Q: What does DFT-r2SCAN give for tetragonal Fe2NiAu intermetallic (space group P4/mmm, tetragonal)?
A: The N(EF) is 0.43 per eV per atom.

Task: estimate the r²SCAN+rVV10 result for trigonal strontium magnesium antimonide SrMg5Sb4 (space group P-3m1, trigonal).
Answer: ΔEf -0.7 eV/atom

Q: What does r²SCAN+rVV10 give for tetragonal sodium lanthanum selenide NaLaSe4 (space group P4/nbm, tetragonal)?
A: The principal EFG component Vzz at the Na site is 0.106 ×10²¹ V/m², the electric field gradient asymmetry η at the sodium nucleus is 0.00, the magnitude of the Na quadrupole coupling constant is 0.266 MHz, the highest Na NQR frequency is 0.133 MHz, the principal EFG component Vzz at the La site is 0.62 ×10²¹ V/m² and the electric field gradient asymmetry η at the lanthanum nucleus is 0.00.

Task: estimate the DFT-HSE06 result for trigonal calcium titanium selenide CaTi8Se16 (space group P-3m1, trigonal).
Answer: calculated bandgap 0.0 eV

Task: estimate the DFT-r2SCAN result for AgZn2MnS4 (space group I-42m).
Answer: d ln μ/d ln V of the magnetic moment μ 0.49 and incompressibility K 69.8 GPa

Task: estimate the DFT-r2SCAN result for HfIr2Pd (space group P4/mmm).
Answer: bulk elastic modulus 263 GPa

Q: What does r²SCAN+rVV10 give for rhombohedral gallium chromium vanadium telluride GaCr3VTe8 (space group R3m, rhombohedral)?
A: The centre of gravity of the occupied V 3d states with respect to the Fermi energy is -1.65 eV, the number of electrons in occupied 5s states per Te atom is 1.8, the centre of gravity of the occupied Te 5s states with respect to the Fermi energy is -11.36 eV, the number of electrons in occupied 5p states per Te atom is 4.4 and the centre of gravity of the occupied Te 5p states with respect to the Fermi energy is -2.94 eV.

Task: estimate the DFT-HSE06 result for tetragonal potassium mercury tin selenide K2HgSnSe4 (space group I-42m, tetragonal).
Answer: calculated Eg^dir 2.48 eV, calculated band gap with SOC 2.34 eV and calculated minimum direct band gap with spin-orbit coupling 2.34 eV
Experiment gives K2HgSnSe4 (tetragonal) a band gap of 2.01 eV.